DFT results

* AlI3 adsorbed on Al/Ir-terminated IrAl(110) precovered with 9.8 F per nm², 1.02 nm² cell: rev-vdW-DF2 (remark: the surface itself rearranges; the layer rearranges into a higher form than its reference, and a lower one may exist; an adsorbate has partly split; it may split as it lands; a ligand has nearly left the adsorbed molecule; the layer has a lower arrangement that the search missed; the search may have missed a lower arrangement of the layer; may include a further rebuilding of the surface) nearest-neighbour Al_ads–Ir_surf distance 2.70 Å, d_min(Al_ads-Al_surf) 2.81 Å, nearest-neighbour I_ads–Ir_surf distance 2.80 Å, nearest-neighbour I_ads–Al_surf distance 2.95 Å, maximum Al–I bond distance in the adsorbate 3.07 Å